RuB$_{2}$ (ruthenium diboride) (#59), (100) face, 7.1 Å slab by r²SCAN -> density of states within about 0.2 eV of the Fermi energy 0.289 states/eV per atom
Mg3CdO4 (Pm-3m), neutral Mg vacancy, 32-atom cell, from the pure elements by PBE+D3(BJ) (remark: doubtful: it includes the strain energy of another functional's geometry) -> formation enthalpy 6.3 eV
LiFe$_{6}$Ge$_{4}$ (#166) by PBEsol -> density of states within about 0.4 eV of the Fermi energy 0.756 states/eV per atom, spin polarization around the Fermi energy -51.03 %, max. atomic spin moment m$_{s}$ 1.601 μB
CaZn5 (P6/mmm), Al substituting for Zn (6-fold site), 3.33% Al by PBEsol -> a 5.299 Å, unit-cell parameter c 4.156 Å, mean distance between the dopant and its 6 nearest neighbours 2.600 Å, relative change in volume per atom 0.443 %